{"compound": "m-hafnia", "system": "complex formed by fluorine at the oxygen position and lutetium at the hafnium position, charge +1, spin 1/2, on the O site with 3 Hf at a mean 2.08 Å, about C1 symmetry, nucleus: O with 3 Hf at 2.06 to 2.17 Å, 2.52 Å from the atom with the most spin", "method": "DFT-HSE06", "isotropic ¹⁷O hyperfine coupling a [MHz]": -27.6, "axial ¹⁷O hyperfine coupling b (A∥ = a + 2b) [MHz]": -27.7, "quadrupole coupling eQVzz/h of ¹⁷O [MHz]": -2.67, "field-gradient asymmetry η": 0.40, "net spin on the atom (in its Voronoi cell) [electrons]": 0.167, "net s spin on the atom (in its PAW sphere) [electrons]": 0.005}
{"compound": "corundum (aluminum oxide)", "system": "complex formed by gallium at the aluminum position and yttrium at the aluminum position, charge -1, spin 1/2, about C1 symmetry, nucleus: O with 3 Al at 1.83 to 1.97 Å and 1 Ga at 1.88 Å, 1.88 Å from the atom with the most spin", "method": "PBEsol on HSE06 geometries", "remark": "this charge is never the stable one", "isotropic ¹⁷O hyperfine coupling a [MHz]": -68.3, "axial ¹⁷O hyperfine coupling b (A∥ = a + 2b) [MHz]": -6.02, "quadrupole coupling eQVzz/h of ¹⁷O [MHz]": 2.28, "net spin on the atom (in its Voronoi cell) [electrons]": 0.040}
{"compound": "m-zirconium dioxide", "system": "tellurium at the oxygen position, charge -1, spin 1/2, on the O site with 3 Zr at a mean 2.09 Å, about C1 symmetry, nucleus: O with 4 Zr at 2.14 to 2.28 Å, 2.25 Å from the atom with the most spin", "method": "r2SCAN on HSE06 geometries", "remark": "in a test radical the isotropic part was over 25% off the all-electron value", "isotropic ¹⁷O hyperfine coupling a [MHz]": -0.06, "axial ¹⁷O hyperfine coupling b (A∥ = a + 2b) [MHz]": -2.10}